First-principles data

1. orthorhombic perovskite ZrSrO₃ (Pnma, No. 62): QSGW theoretical band gap 7.14 eV
2. ScNiBa₂PO₃ (P4/nmm, No. 129): DFT (r2SCAN) K0 95 GPa